Computed values

transition-state theory on ωB97M-V//r2SCAN+rVV10 predicts that the reaction [C5H7O2]* + Ru(tmm)(CO)3 → [C5H7O2]Ru(tmm)(CO)2* + CO (Ru(tmm)(CO)3 = tricarbonyl(trimethylenemethane)ruthenium) at a full inhibitor layer of acetylacetone (enol) (bound by Hacac + OH* → C5H7O2* + H2O; 2.0 per nm²) on amorphous TiO2 with 4.1 OH per nm² (1.46 nm² cell, gas at 10 Pa) (remark: not checked against measurements; one patch of a glass that a learned potential made; with estimated vibrations) has a log10 of the net rate per site in s⁻¹ at 150 °C, ignoring competing reactions of -11.0, a log10 of the net rate per site in s⁻¹ at 250 °C, ignoring competing reactions of -9.1 and a log10 of the net rate per site in s⁻¹ at 350 °C, ignoring competing reactions of -7.8.
RPBE on rescaled PBEsol geometries predicts that a free-standing 0.52 nm thick (100) film of Co [Fm-3m, #225] (3 monolayers) has a largest local magnetic moment on any atom of 1.90 μ_B, a lowest site magnetic moment (largest moment taken as positive) of 1.68 μ_B and a sum of local magnetic moments per 3-atom cell of 5.48 μ_B.
scalar-relativistic CCSD(T) predicts that a free pair of neutral nickel and molybdenum atoms (lowest-energy state found, with respect to the isolated atoms) (remark: not checked against measurements) has a V(r = 0.8 Å) of 304.8 eV, a V(r = 1.4 Å) of 13.45 eV, a V(r = 1.5 Å) of 7.465 eV and a V(r = 2.2 Å) of -1.234 eV.
a collision-limit estimate on ωB97M(2)//PBE0-D3(BJ) predicts that the gas-phase reaction SiCl3Br → SiCl3 + Br (remark: not checked against measurements) has an upper limit of log10 k∞ (k∞ in s⁻¹) at 200 °C of -25.5, an upper limit of log10 k∞ (k∞ in s⁻¹) at 300 °C of -18.1 and an upper limit of log10 k∞ (k∞ in s⁻¹) at 400 °C of -12.9.
DFT (r2SCAN) predicts that a Zn atom (bonded to 4 O; 2.10 Å from the defect) at an O vacancy (charge +2; the missing O was bonded to 1 In, 1 Ga and 2 Zn; nearest metals Zn at 2.1 Å, Zn at 2.1 Å, In at 2.4 Å, Ga at 2.6 Å and In at 3.0 Å) in amorphous In-Ga-Zn oxide (In:Ga:Zn = 2:1:3) (remark: not checked against measurements; a learned potential made the glass; without the cell's charged background, about 0.2 eV higher per unit of positive charge; with the core hole its sign may differ) has a Zn 1s binding energy shift without final-state effects, relative to the Zn average in the defect-free film of 0.28 eV and a Zn 1s binding energy shift without final-state effects, relative to the same atom in the absence of the defect of 0.34 eV.
transition-state theory on rev-vdW-DF2//r2SCAN+rVV10 gives dicarbonyl(methylcyclopentadienyl)(nitrosyl)molybdenum adsorbed on a full inhibitor layer of acetic acid (bound by AcOH → C2H3O2* + ½ H2; 5.6 per nm²), less one molecule per cell, on clean (100) surface of TiN (surface cell area 1.78 nm²) (remark: not checked against measurements; its electronic state is in doubt; with estimated vibrations) an Arrhenius E_des for intact molecular desorption at 250 °C of 0.99 eV, a log10(k_des/s⁻¹) for molecular desorption at 150 °C of 8.7, a log10(k_des/s⁻¹) for molecular desorption at 250 °C of 10.9 and a log10(k_des/s⁻¹) for molecular desorption at 350 °C of 12.5.
ωB97M-V//PBE0-D3(BJ) predicts that gaseous MoCl5(PH3) has a spin multiplicity of the ground state of 2.
HSE06 on r2SCAN geometries gives a Ga atom (bonded to 4 O at 1.79 to 1.89 Å) (the higher in coupling of 2 such) in a-Ga-Zn-O (cation ratio Ga:Zn = 5:1) (melt-quench model no. 2, without defects) (remark: such values missed their lab check; a learned potential made the glass) a ⁷¹Ga quadrupole coupling constant (C_Q) of 20.2 MHz.
ωB97X-D3(BJ) predicts that gaseous SnH3(vinyl)⁺ (doublet, rearranged, cation of: trihydrido(vinyl)tin) has a Hirshfeld charge on Sn of 0.64 e and a Hirshfeld N_α − N_β for the Sn atom of 0.70.
r2SCAN+rVV10 predicts that GaEt3 adsorbed on bare monoclinic ZrO2(-111) (coverage 0.75 per nm², intact) has a distortion energy of the surface on adsorption of 0.27 eV, an adsorbate preparation energy of 0.53 eV, an interaction energy of the deformed adsorbate and surface of -2.63 eV and a dispersion component of the adsorption energy from the nonlocal correlation functional of -0.66 eV.
DFT (PBEsol) predicts that scandium replacing molybdenum in α-MoSi2 (remark: not checked against measurements) has a relaxation volume of 6.2 Å3, a slope of the defect formation energy versus biaxial strain in the (001) plane (tensile positive) of -76 meV/% and a strain derivative of the defect formation energy under uniaxial tension along [100] of -28 meV/%.
B2GP-PLYP-D3(BJ)//ωB97X-D3(BJ) gives the gas-phase dissociative electron attachment e⁻ + Ta(NtBu)F2 → Ta(NtBu)F⁻ + F (remark: not checked against measurements) a reaction threshold energy from thermochemistry at 0 K of 5.33 eV.
DFT (r2SCAN) predicts that Ir [Fm-3m, #225] (shear plane (111), shear direction [11-2], constant isotropic confining pressure 4 GPa, all other stresses relaxed, stress and strain zeroed after pressurization) (remark: past the first instability in r2SCAN) has a d_min(Ir–Ir) at peak stress (neighbor pairs of the unstrained lattice) of 2.67 Å and a d_max(Ir–Ir) at peak stress over the neighbour pairs of the undeformed lattice of 2.94 Å.
ωB97M-V//r2SCAN+rVV10 gives MgCp2 adsorbed on α-quartz SiO2(0001) with 9.7 geminal silanols per nm² (adsorbed without dissociation, 0.70/nm²) (remark: the same calculation in r2SCAN+rVV10 missed its lab check) an energy of adsorption, negative when adsorption is favorable of -0.55 eV.
PBE0-D3(BJ)//ωB97X-D3(BJ) predicts that gaseous YH3 (name: yttrium trihydride) (remark: not checked against measurements) has a first vertical ionization energy of 9.22 eV, an adiabatic ionization energy (AIE) including structural rearrangement of the cation of 7.31 eV, an electron affinity (vertical) of 0.69 eV, an EA_ad of 0.90 eV and a vertical detachment energy (VDE) of the anion of 1.01 eV.
PBEsol at r2SCAN's lattice gives an interstitial carbon atom complexed with a substitutional aluminum dopant in diamond cubic Si [Fd-3m, #227] (charge state -1, Cs symmetry) a ⟨d(C–Si)⟩ (defect C, 3 neighbors, 64-site cell, 1 k-point) of 1.792 Å.
scalar-relativistic r2SCAN gives a free pair of neutral boron and vanadium atoms (lowest-lying state found, taken as positive with the positive pole at V) a μ at 1.4 Å separation of 5.35 D, a μ at 1.5 Å separation of 5.64 D and a μ at 1.6 Å separation of 5.93 D.
optB88-vdW//rev-vdW-DF2 predicts that the CH3CHC(C)O* + O* → CH2CHC(C)O* + OH* step on the (10-15) surface of Ru (remark: the same calculation in rev-vdW-DF2 missed its lab check) has a ΔE‡ from the separately adsorbed reactants of 1.74 eV.
DFT (r2SCAN) predicts that a Zn atom (bonded to 4 O; 2.62 Å from the defect) at an O vacancy (charge +2; the missing O was bonded to 1 Ga and 3 Zn; nearest metals Ga at 2.5 Å, Zn at 2.6 Å, Zn at 2.7 Å, Zn at 2.8 Å and Ga at 3.6 Å) in a-Ga-Zn-O (cation ratio Ga:Zn = 1:1) (remark: such values missed their lab check; a learned potential made the glass; includes a lasting rearrangement of the glass) has a ⁶⁷Zn quadrupole coupling constant (C_Q) of -19.6 MHz and an asymmetry η_Q of the quadrupole coupling tensor of 0.29.
B3LYP-D4/C-PCM with no outer waters predicts that aqueous [In(SO4)2(H2O)4]⁻ (octahedral, singlet, ligand bound by 2 sulfuryl O; ligand, in any protonation state: sulfate) has a bond length from In to the ligand's sulfuryl O of 2.143 Å, a shortest In–O(aqua) bond length of 2.219 Å and a longest In–OH2 bond length of 2.224 Å.
PBE0-D3(BJ)//ωB97X-D3(BJ) gives the gas-phase dissociative ionization e⁻ + 1-C4F8 → CF2CFCF2CF2 + F⁺ + 2 e⁻ (parent molecule: octafluoro-1-butene) a reaction threshold energy from thermochemistry at 0 K of 22.60 eV.
binary-encounter-Bethe (BEB) theory on Hartree-Fock orbitals with an ωB97M-V threshold predicts that gaseous CH2FCF3 (name: 1,1,1,2-tetrafluoroethane) (remark: its ionization threshold is unsure) has a total electron ionization (EI) cross-section maximum of 7.23 Å².
transition-state theory on PBE0-D3(BJ) predicts that the gas-phase reaction AlH2(NiPr2) → AlH3 + iPrN=CMe2 (remark: not checked against measurements; the saddle lies below the separated products) has a log10 of the high-pressure-limit rate constant in s⁻¹ at 200 °C of -0.1, a log10 of the high-pressure-limit rate constant in s⁻¹ at 300 °C of 2.2 and a log10 of the high-pressure-limit rate constant in s⁻¹ at 400 °C of 3.9.
DFT (r2SCAN) gives W on Cd's site in zinc-blende CdS [F-43m] a d_min(W–S), q = +4 of 2.19 Å and an off-centre displacement of the W atom at charge +4 of 0.02 Å.
HSE06 on r2SCAN geometries predicts that an O atom (bonded to 2 In and 2 Zn; 3.52 Å from the defect) at interstitial H (charge -1; as H on metal; nearest metals In at 2.0 Å, In at 2.0 Å, Zn at 2.8 Å, In at 2.9 Å and In at 3.8 Å) in a-In-Zn-O (cation ratio In:Zn = 1:1) (remark: such values missed their lab check; a learned potential made the glass; usually not the lowest form at this charge) has a ¹⁷O quadrupole coupling C_Q (eQV_zz/h) of -1.80 MHz.
optB88-vdW//rev-vdW-DF2 gives the reaction CH2C(C)CH* → CH2CC* + CH* on Ru/Si-terminated CsCl-type RuSi(110) (remark: the same calculation in rev-vdW-DF2 missed its lab check) an energy barrier for the surface reaction from the adsorbed initial state of 0.83 eV.
DFT (r2SCAN) gives an O atom (bonded to 3 Ga; 2.53 Å from the defect) at an O vacancy holding two H (charge +2; as one H on metal and a hydroxyl; the missing O was bonded to 1 In and 2 Ga; nearest metals Ga at 1.6 Å, In at 2.1 Å, Ga at 2.7 Å, Ga at 3.0 Å and In at 3.2 Å) in amorphous In-Ga oxide (In:Ga = 1:1) (remark: such values missed their lab check; a learned potential made the glass) a ¹⁷O quadrupole coupling C_Q (eQV_zz/h) of 4.54 MHz and an asymmetry η_Q of the quadrupole coupling tensor of 0.53.
HSE06 on r2SCAN+rVV10 geometries gives a parallel bilayer of HfS2 in AbC BcA stacking (sites lettered from the bottom, anions in capitals) (remark: not checked against measurements) a valence band maximum at the Γ point with respect to the top-surface vacuum level of -6.990 eV, a contribution of layer 1 from the bottom to the valence band maximum of 50 %, a contribution of layer 2 from the bottom to the valence band maximum of 50 %, an energy of the conduction band bottom at M with the top-side vacuum level set to zero of -5.042 eV, a CBM weight on layer 1 from the bottom of 50 % and a CBM weight on layer 2 from the bottom of 50 %.
HSE06 on r2SCAN geometries gives an In atom (bonded to 6 O; 3.90 Å from the defect) at an O vacancy holding one H (charge -1; as H on metal; the missing O was bonded to 1 In, 1 Ga and 2 Zn; nearest metals Ga at 1.5 Å, Zn at 1.9 Å, Zn at 2.6 Å, In at 2.7 Å and Ga at 3.6 Å) in amorphous phase of In-Ga-Zn-O with 1:3:2 cation stoichiometry (remark: such values missed their lab check, which had only other elements; a learned potential made the glass; it may ionize in a larger cell; metals trap two of the electrons, and in HSE06 such forms are almost never as stable as charge +1) a QCC C_Q for In-115 of 265 MHz.
DD-RSH-CAM predicts that boron replacing selenium in cristobalite-like GeSe2 [I-42d, #122] has a (-1/-3) CTL above the VBM of 2.31 eV and a (-1/-3) CTL below the CBM of 0.57 eV.
ωB97M(2) with measured sublimation enthalpies and rev-vdW-DF2's formation energy of the solid gives the reaction Co(iPr-dad)2(g) + 2/3 Si3H8(g) → CoSi2(s) + 8/3 CH3CCH(g) + 2 CH3CN(g) + C2H4(g) + 2 HCN(g) + 22/3 H2(g) (iPr-dad: 1,4-diisopropyl-1,4-diazabutadiene) (remark: the same calculation in ωB97M-V missed its lab check) a ΔH(298 K) of reaction of 8.39 eV.
scalar-relativistic LDA predicts that a free pair of neutral calcium and xenon atoms (lowest-energy state found, with respect to the isolated atoms) (remark: not checked against measurements) has a V(r = 0.25 Å) of 10971.1 eV, a V(r = 0.3 Å) of 7112.2 eV, a V(r = 0.35 Å) of 4801.1 eV, a V(r = 0.4 Å) of 3377.5 eV, a V(r = 0.45 Å) of 2461.7 eV and a V(r = 0.5 Å) of 1840.2 eV.